Computed values

| Compound | Symmetry | Case | Functional | Calculated minimum vertical band gap [eV] |
|---|---|---|---|---|
| HgZn2S3 (110) surface | P21 | 3.8 Å film | HISS | 3.710 |